Within PBEsol (partly with r2SCAN force constants) + T-matrix and Boltzmann transport, the point defect Na<sub>Al</sub> in AlN (-2 charge state, 1 × 10²⁰ defects per cm³, excluding scattering by free carriers, isotropic average) (remark: the same calculation in r2SCAN missed its lab check on dopants that give free carriers; the defect's scattering is probably a little low) is found to have a reduction of the lattice thermal conductivity at 300 K of 49 % and an added thermal resistivity at 300 K of 3.1 m K/kW.
The point defect F<sub>O</sub> in alpha-Al<sub>2</sub>O<sub>3</sub> (R-3c, no. 167) (q = -1, F relaxed off-site to a vacancy–interstitial-like geometry, no electron–phonon scattering, defect density 1e20 cm⁻³, isotropic average) was studied in HSE06 (partly with r2SCAN force constants) + T-matrix and Boltzmann transport (remark: the same calculation in r2SCAN missed its lab check on dopants that give free carriers; the defect's scattering is probably a little low), where its reduction of the lattice thermal conductivity at 300 K equals 33 % and its added thermal resistivity at 300 K equals 13 m K/kW.
Within PBEsol (partly with r2SCAN force constants) + T-matrix and Boltzmann transport, the point defect Cl<sub>P</sub> in zinc blende AlP (charge state +2, free-carrier scattering neglected, defect concentration 1 × 10²⁰ cm⁻³) (remark: the same calculation in r2SCAN missed its lab check on dopants that give free carriers; the defect's scattering is probably a little low) is found to have a reduction of the lattice thermal conductivity at 300 K of 47 % and an added thermal resistivity at 300 K of 11 m K/kW.
Within r2SCAN + T-matrix and Boltzmann transport, the boron monovacancy (V_B) in zinc blende BP (charge state -3, free-carrier scattering neglected, defect concentration 1 × 10²⁰ cm⁻³) (remark: this method missed its lab check on dopants that give free carriers; a lower structure may have been missed; this charge state may not be the stable one) is found to have a reduction of the lattice thermal conductivity at 300 K of 65 % and an added thermal resistivity at 300 K of 3.9 m K/kW.
Within PBEsol (partly with r2SCAN force constants) + T-matrix and Boltzmann transport, the point defect In<sub>C</sub> in 4H-SiC (P6<sub>3</sub>mc, no. 186) (4H structure, defect on C_h with net charge +2 and 3 unpaired electrons, carrier scattering not included, 1e20 defects per cm³, mean over crystal directions) (remark: the same calculation in r2SCAN missed its lab check on dopants that give free carriers; the defect's scattering is probably a little low; leaves out scattering by the defect's spin or reorientation; from a small supercell, whose images affect the defect strongly) is found to have a reduction of the lattice thermal conductivity at 300 K of 68 % and an added thermal resistivity at 300 K of 5.0 m K/kW.
Within r2SCAN + T-matrix and Boltzmann transport, the point defect As<sub>B</sub> in BN (F-43m, no. 216) (net charge +1, 1 unpaired e⁻, 1E20 defects/cc, free-carrier scattering omitted) (remark: this method missed its lab check on dopants that give free carriers; the defect's scattering is probably a little low; leaves out scattering by the defect's spin or reorientation) is found to have a reduction of the lattice thermal conductivity at 300 K of 63 % and an added thermal resistivity at 300 K of 2.1 m K/kW.
Interstitial H in zinc-blende GaAs (F-43m) (charge -1, no free-carrier scattering, 1e20 defects/cm³) was studied in HSE06 (partly with r2SCAN force constants) + T-matrix and Boltzmann transport (remark: the same calculation in r2SCAN missed its lab check on dopants that give free carriers; the defect's scattering is probably a little low; from a small supercell, whose images affect the defect strongly), where its reduction of the lattice thermal conductivity at 300 K equals 45 % and its added thermal resistivity at 300 K equals 17 m K/kW.
The point defect O<sub>P</sub> in InP (charge state -1, free-carrier scattering neglected, defect concentration 1 × 10²⁰ cm⁻³) was studied in r2SCAN + T-matrix and Boltzmann transport (remark: this method missed its lab check on dopants that give free carriers; the defect's scattering is probably a little low), where its reduction of the lattice thermal conductivity at 300 K equals 55 % and its added thermal resistivity at 300 K equals 19 m K/kW.
Within r2SCAN + T-matrix and Boltzmann transport, the point defect Y<sub>Ge</sub> in Ge (1×10²⁰ cm⁻³ defects in the -1 charge state, Y displaced from the lattice site on relaxation, without phonon–carrier scattering) (remark: this method missed its lab check on dopants that give free carriers; rough, as an atom is too loosely held to be harmonic) is found to have a reduction of the lattice thermal conductivity at 300 K of 66 % and an added thermal resistivity at 300 K of 32 m K/kW.
The point defect In<sub>Hf</sub> in monoclinic HfO<sub>2</sub> (P2<sub>1</sub>/c, no. 14) (-1 charge state, 1 × 10²⁰ defects per cm³, excluding scattering by free carriers, isotropic average) was studied in r2SCAN + T-matrix and Boltzmann transport (remark: this method missed its lab check on dopants that give free carriers; the defect's scattering is probably a little low; the host's anharmonic force constants fit less well than usual), where its reduction of the lattice thermal conductivity at 300 K equals 4.8 % and its added thermal resistivity at 300 K equals 3.8 m K/kW.
The point defect P<sub>i</sub> in cubic BAs (charge state -1, free-carrier scattering neglected, defect concentration 1 × 10²⁰ cm⁻³) was studied in r2SCAN + T-matrix and Boltzmann transport (remark: this method missed its lab check on dopants that give free carriers), where its reduction of the lattice thermal conductivity at 300 K equals 91 % and its added thermal resistivity at 300 K equals 7.2 m K/kW.
A vacancy on In's site in bixbyite In2O3 (Ia-3) (S6-symmetric In site, charge -3, no free-carrier scattering, 1e20 defects/cm³) was studied in HSE06 (partly with r2SCAN force constants) + T-matrix and Boltzmann transport (remark: the same calculation in r2SCAN missed its lab check on dopants that give free carriers; the defect's scattering is probably a little low; a lower structure may have been missed; this charge state may not be the stable one), where its reduction of the lattice thermal conductivity at 300 K equals 29 % and its added thermal resistivity at 300 K equals 31 m K/kW.
The point defect B<sub>In</sub> in GaInZnO<sub>4</sub> (R3m, no. 160) (host modeled as ordered, neutral charge state, relaxed off-site geometry similar to B_i + neighboring vacancy, 1E20 defects/cc, directional avg.) was studied in HSE06 (partly with r2SCAN force constants) + T-matrix and Boltzmann transport (remark: the same calculation in r2SCAN missed its lab check; the real, disordered material conducts heat much less well; probably a little high, from the phonon mesh), where its reduction of the lattice thermal conductivity at 300 K equals 34 % and its added thermal resistivity at 300 K equals 21 m K/kW.
The point defect F<sub>C</sub> in diamond (C) (net charge +2, 1 unpaired e⁻, 1E20 defects/cc, free-carrier scattering omitted) was studied in PBEsol (partly with r2SCAN force constants) + T-matrix and Boltzmann transport (remark: the same calculation in r2SCAN missed its lab check on dopants that give free carriers; leaves out scattering by the defect's spin or reorientation; from a small supercell, whose images affect the defect strongly; rough, as a distortion around the defect is nearly unstable; rough, as it relaxed to another structure than r2SCAN's; that move may be an artifact of one k-point), where its reduction of the lattice thermal conductivity at 300 K equals 73 % and its added thermal resistivity at 300 K equals 1.2 m K/kW.
The point defect Sb<sub>Si</sub> in β-Si<sub>3</sub>N<sub>4</sub> (+1 charge state, 1 × 10²⁰ defects per cm³, excluding scattering by free carriers, isotropic average) was studied in HSE06 (partly with r2SCAN force constants) + T-matrix and Boltzmann transport (remark: the same calculation in r2SCAN missed its lab check on dopants that give free carriers; the defect's scattering is probably a little low; may not be converged in the phonon mesh; this method makes the pure crystal's conductivity far too high; a defect's relative effect may be much too large), where its reduction of the lattice thermal conductivity at 300 K equals 65 %.
The point defect W<sub>Ga</sub> in GaP (charge state +1, 2 unpaired electrons, free-carrier scattering neglected, defect concentration 1 × 10²⁰ cm⁻³) was studied in r2SCAN + T-matrix and Boltzmann transport (remark: this method missed its lab check on dopants that give free carriers; the defect's scattering is probably a little low; leaves out scattering by the defect's spin or reorientation), where its reduction of the lattice thermal conductivity at 300 K equals 65 % and its added thermal resistivity at 300 K equals 18 m K/kW.